Calculated properties

- Al5 Mg2 Y1 in No. 139: DFT (r2SCAN) mean atoms-in-molecules (AIM) basin volume for Y 15.7 Å³, mean atoms-in-molecules (AIM) basin volume for Mg 6.6 Å³, mean atoms-in-molecules (AIM) basin volume for Al 24.8 Å³
- Al4 Au3 Ba2 Mg1 in No. 115: DFT (r2SCAN) CIELAB lightness 80, CIELAB a* (+ red, − green) -2, b* (CIELAB color) 7, C*_ab 7
- Ag1 Mg1 Y1 in No. 189: DFT (r2SCAN) imaginary part of the interband dielectric function at 3 eV 6.5, imaginary part of the interband dielectric function at 5 eV 5.3
- Ge1 Mg1 N4 Sr3 in No. 52: hybrid DFT (HSE06) calculated minimum direct energy gap 2.58 eV, calculated energy gap including spin-orbit interaction 2.58 eV
- Sc2TiNi2 in Immm: DFT (r2SCAN) EFG tensor eigenvalue V_zz for Sc -1.71 ×10²¹ V/m², asymmetry parameter of the electric field gradient at Sc 0.24, abs(C_Q) for Sc 9.08 MHz, highest Sc NQR frequency 1.94 MHz, EFG tensor eigenvalue V_zz for Ti 7.39 ×10²¹ V/m², asymmetry parameter of the electric field gradient at Ti 0.54
- Co1 H6 Na1 Sr1 in No. 216: DFT (r2SCAN) electron DOS mass m_de 1.6 m_e, conduction band effective density of states N_c at room temperature 5.1e+19 cm^-3, CB1–CB2 separation 2.59 eV, energy separation ΔE to the next valence band 0.00 eV
- Ni3 O6 Te1 in No. 14: r²SCAN+U shifted to the HSE06 gap direct absorption onset at α = 1 μm⁻¹ 4.25 eV, calculated E_onset − E_g 0.77 eV, direct absorption onset at α = 10 μm⁻¹ 4.70 eV, optical absorption coefficient for vertical transitions at a wavelength of 589 nm 0.00 per μm, ideal solar cell efficiency for a 0.5 μm thick absorber with direct absorption only 0.0 %
- Ag4 Au3 Pd1 in No. 12: DFT (r2SCAN) CIELAB lightness 84, CIELAB a* (+ red, − green) 1, b* (CIELAB color) 10, C*_ab 11